{"compound": "sinoite (Si2N2O)", "system": "complex of a B atom occupying a Si lattice site and a B atom occupying a Si lattice site, charge -1, spin 1/2, about C1 symmetry, nucleus: N with 2 B at 1.68 to 1.69 Å and 1 Si at 1.79 Å, with the most spin", "method": "r2SCAN on HSE06 geometries", "quadrupolar coupling constant CQ for nitrogen-14 [MHz]": 3.76, "N↑ − N↓ in the atom's Voronoi cell [electrons]": 0.822}
{"compound": "AlAs", "system": "diffusion of the Ga_{Al}-V_{Al} complex, path: the lowest for long-range travel, charge -3", "method": "HSE06 hybrid DFT", "remark": "a rival form or path lies close; not checked against measurements", "activation volume for migration (positive when the barrier increases with pressure) [Å3]": -0.3, "dE_m/dε for in-plane biaxial strain, (001) plane (ε > 0 in tension, min. over orientations) [meV/%]": -43, "dE_m/dε for in-plane biaxial strain, (001) plane (ε > 0 in tension, max. over orientations) [meV/%]": 90, "lower limit over orientations of the slope of hopping barrier versus tensile strain, uniaxial loading along [110] [meV/%]": -24, "highest change in migration barrier per unit tensile strain over all orientations, uniaxial stress along [110] [meV/%]": 54}
{"compound": "clean Ir(100) surface after uptake of 3.4 O atoms/nm²", "system": "reaction 1/2 O2(g) → O(surface), surface unit cell of 1.18 nm²", "method": "RPBE//r2SCAN+rVV10", "remark": "r2SCAN+rVV10 missed its lab check", "average ΔE of reaction over the coverage range from zero to the present coverage [eV]": -1.68, "avg. reaction energy, initial coverage 0.9 nm⁻², final coverage as stated [eV]": -1.69}
{"compound": "Pd2Al3", "space_group": "P-3m1", "system": "unsupported 1.48-nm-thick nanosheet with (11-20) faces, made, at 300 K, for charge transport in the [1-100] direction in a slab of 7 atomic planes", "method": "r2SCAN meta-GGA", "remark": "not checked against measurements", "Sharvin conductance per unit width [G₀/nm]": 10.2, "ballistic conductance normalised to cross-sectional area [×10¹⁵ S/m²]": 0.535, "ballistic conductance per unit area relative to bulk": 0.977, "(σ/τ)/(σ/τ)_bulk at equal constant τ": 0.632}
{"compound": "the aqueous cleavage of the Si-O bond of Si(CH2NH2)(OH)2-OSiH3 (a cluster model of a low-k film or a silane's monolayer) by F⁻", "system": "3 further explicit waters, etchant at 1 mol/L, associative path", "method": "ωB97M-V/SMD//B3LYP-D4", "remark": "this method missed its lab check", "overall free-energy barrier ΔG‡ (25 °C, largest climb from the reactants or any earlier minimum) [kJ/mol]": 57.9, "decadic logarithm of the Eyring–Polanyi rate per bond in s⁻¹ at 25 °C with etchant at 1 mol dm⁻³": 2.6, "decimal logarithm of the second-order Eyring rate coefficient per bond in dm³ mol⁻¹ s⁻¹ at 25 °C and infinite dilution": 2.6}
{"compound": "gas-phase dissociative electron attachment e⁻ + LaH(NEtMe)2 → LaH(NEtMe) + NEtMe⁻", "method": "ωB97M-V//ωB97X-D3(BJ)", "remark": "not checked against measurements", "thermochemical threshold at 0 K [eV]": 3.03}
{"compound": "a-In–Ga–Zn–O with cation ratio In:Ga:Zn = 1:4:1", "system": "O atom (bonded to 1 In and 2 Ga; 3.42 Å from the defect) at interstitial H (charge -1; as a hydroxyl; nearest metals Zn at 2.4 Å, Ga at 2.4 Å, Ga at 2.4 Å, Ga at 2.5 Å and Ga at 2.7 Å)", "method": "r2SCAN meta-GGA", "remark": "not checked against measurements; a learned potential made the glass; metals trap two of the electrons, and in HSE06 such forms are almost never as stable as charge +1; includes a lasting rearrangement of the glass; without the cell's charged background, about 0.2 eV higher per unit of positive charge; with the core hole its sign may differ", "initial-state ΔBE(O 1s) vs. the O mean in the defect-free film [eV]": -0.06, "initial-state O 1s core-level binding energy shift relative to the same atom in the defect-free structure [eV]": -0.08}
{"compound": "RuSi", "space_group": "Pm-3m", "system": "Au atom occupying a Si lattice site, rich limits from the elemental reference phases or the onset of spontaneous vacancy formation, neglecting secondary compound phases", "method": "RPBE on r2SCAN geometries", "remark": "not checked against measurements; may not be converged with the cell's size", "solution energy of Au under Ru-rich conditions, relative to bulk Au [eV]": 2.16, "solution energy of Au under Si-rich conditions, relative to bulk Au [eV]": 2.63}
{"compound": "Ar diffusion along the Σ11 (113)[1-10] symmetric tilt grain boundary in fcc Rh", "method": "DFT (PBEsol)", "remark": "the same calculation in r2SCAN missed its lab check", "activation enthalpy of diffusion in the [1-10] direction, including any defect formation enthalpy [eV]": 2.49, "activation enthalpy of diffusion in the [33-2] direction, including any defect formation enthalpy [eV]": 3.13, "minimum activation energy over directions, referenced to bulk diffusion [eV]": -0.62, "activation energy in the easiest direction minus the bulk value, plus the segregation energy [eV]": -1.48}
{"compound": "Ta", "space_group": "P42/mnm", "system": "one hydrogen atom captured by a single vacancy, H in V_Ta at the preferred Ta site, CN = 4 Ta, vacancy cost included, H from H2(g)", "method": "r2SCAN+rVV10 on rescaled r2SCAN geometries", "remark": "not checked against measurements", "energy of solution ΔE_sol (ZPE not included) [eV]": 2.38, "energy of solution corrected for zero-point vibrations using r2SCAN frequencies [eV]": 2.41}
{"compound": "amorphous Ga-Zn oxide (Ga:Zn = 1:1)", "system": "O atom (bonded to 2 Ga and 1 Zn at 1.81 to 1.89 Å), defect-free, quenched sample 3", "method": "HSE06 on r2SCAN geometries", "remark": "such values missed their lab check; a learned potential made the glass", "electric quadrupole coupling constant C_Q of the O-17 nucleus [MHz]": 5.40}
{"compound": "amorphous In-Ga-O with In:Ga = 2:1", "system": "O atom (bonded to 4 In; 2.58 Å from the defect) at an O vacancy (charge 0; the missing O was bonded to 2 In and 1 Ga; nearest metals In at 1.7 Å, Ga at 1.9 Å, In at 2.4 Å, In at 3.4 Å and In at 3.4 Å)", "method": "HSE06 on r2SCAN geometries", "remark": "such values missed their lab check; a learned potential made the glass; it may ionize in a larger cell; the sign means little, as η is near 1", "electric quadrupole coupling constant C_Q of the O-17 nucleus [MHz]": 2.45}
{"compound": "amorphous In-Zn oxide (In:Zn = 5:1)", "system": "O atom (bonded to 4 In at 2.13 to 2.23 Å), defect-free, quenched sample 7", "method": "r2SCAN meta-GGA", "remark": "such values missed their lab check; a learned potential made the glass; the sign means little, as η is near 1", "electric quadrupole coupling constant C_Q of the O-17 nucleus [MHz]": 2.23, "EFG tensor asymmetry": 0.92}
{"compound": "isomerization of the cyclic adsorbate cyclo[C(O)CCHCH2CHCCH2CH2]* to ring-opened CCHCH2CHCCH2CH2CO* on Pt(111)", "method": "RPBE//rev-vdW-DF2", "remark": "not checked against measurements", "ΔE_rxn (species adsorbed separately) [eV]": -0.85}
{"compound": "amorphous In-Ga-O with In:Ga = 3:1", "system": "O atom (bonded to 2 In and 1 Ga; 3.77 Å from the defect) at an O vacancy holding two H (charge 0; as two H on metals; the missing O was bonded to 3 In and 1 Ga; nearest metals Ga at 2.1 Å, In at 2.2 Å, In at 2.2 Å, In at 2.3 Å and In at 3.6 Å)", "method": "HSE06 on r2SCAN geometries", "remark": "such values missed their lab check; a learned potential made the glass", "electric quadrupole coupling constant C_Q of the O-17 nucleus [MHz]": 6.55}
{"compound": "gas-phase dissociative ionization e⁻ + PdH(hfac) → PdH⁺ + hfac + 2 e⁻", "system": "hfac: hexafluoroacetylacetonato", "method": "B2GP-PLYP-D3(BJ)//ωB97X-D3(BJ)", "remark": "not checked against measurements", "thermochemical threshold at 0 K [eV]": 11.67}
{"compound": "a 3-atom Zn cluster on Si(100)-(2×1), with one H on each dimer atom", "system": "unreacted with the surface", "method": "DFT (PBEsol)", "remark": "the same calculation in r2SCAN+rVV10 missed its lab check", "ΔE(upright or heaped − flat-lying) [eV]": 0.13}
{"compound": "a Ge dangling bond (backed by two Si and one Ge) near the interface of SiO2 on relaxed Si0.75Ge0.25(001)", "system": "1.4 Å into the Si0.75Ge0.25 from interface 1, total charge 0, reaction: Ge• + H2 → Ge-H + H", "method": "RPBE", "remark": "one path at one site in one model; the same calculation in HSE06 missed its lab check", "reaction energy from isolated reactants to isolated products [eV]": 1.81}
{"compound": "Ge", "system": "complex of Sb on a lattice site and a monovacancy, charge -1, S = 1, close to C₃ᵥ site symmetry, experimental lattice parameters", "method": "DD-PBE0 on HSE06 geometries", "remark": "the ground state is unsure; probably depends on the cell's size", "net spin magnetization summed over all Ge sites [electrons]": 1.99, "net spin magnetization summed over all Sb sites [electrons]": 0.01}
{"compound": "SiF2I2 adsorbed on the Si-terminated HfSi(210) surface (b < c < a)", "method": "r2SCAN+rVV10//rev-vdW-DF2", "remark": "the same calculation in rev-vdW-DF2 missed its lab check on binding energies; an adsorbate has partly split", "adsorption free energy in the harmonic approximation at 200 °C and 10 Pa [eV]": -0.68, "adsorption free energy in the harmonic approximation at 300 °C and 10 Pa [eV]": -0.43, "adsorption free energy in the harmonic approximation at 400 °C and 10 Pa [eV]": -0.18}
{"compound": "HfZrO4", "space_group": "Pc", "system": "complex of a Sc atom occupying a Hf lattice site and a W atom occupying a Hf lattice site, polar orthorhombic phase, Hf and Zr in alternate (001) planes, charge 0, spin 1/2, about C1 symmetry, nucleus: Sc with 7 O at 2.06 to 2.49 Å, part of the defect, 3.57 Å from the atom with the most spin", "method": "PBEsol on HSE06 geometries", "remark": "not checked against measurements", "scandium-45 quadrupole coupling constant (QCC) [MHz]": -15.3}
{"compound": "monoclinic ZrO2", "system": "complex of a F atom occupying an O lattice site and a N atom occupying an O lattice site, charge +1, spin 1/2, on the O site with 3 Zr at a mean 2.09 Å and the O site with 3 Zr at a mean 2.09 Å, about C1 symmetry, nucleus: Zr with 6 O at 2.06 to 2.30 Å and 1 N at 2.15 Å, 2.15 Å from the atom with the most spin", "method": "r2SCAN on HSE06 geometries", "remark": "this charge is never the stable one; the isotropic part is numerically unsure by about 3 MHz; the isotropic part lacks core polarization; in a test radical the isotropic part was over 25% off the all-electron value", "a_iso(⁹¹Zr) [MHz]": 14.2}
{"compound": "the reaction HCHO* → HCO* + H* on Ru(0001) precovered with 2.9 CH2CHCH2 per nm²", "system": "1.02 nm² cell", "method": "harmonic transition-state theory on r2SCAN+rVV10//rev-vdW-DF2", "remark": "the same calculation in rev-vdW-DF2 missed its lab check on clean surfaces' barriers; an adsorbed state may be short-lived", "log10(k_rev/s⁻¹) at 300 °C, per site at unit coverages": 7.9}
{"compound": "α-cristobalite SiO2(101) surface with 4.9 single silanol groups per nm²", "system": "band of the rock of CH3 bonded to N (the higher in wavenumber of 2 such; one mode per cell) at the reacting site after the step O-HfCl3* + Me2NNH2 → O-HfCl2(NHNMe2)* + HCl (earlier: HfCl4 binds at O-H and loses Cl as HCl), 1.6 nm² supercell", "method": "r2SCAN+rVV10", "remark": "such values missed their lab check in r2SCAN+rVV10; the product may have lower forms", "harmonic wavenumber [cm^-1]": 1261}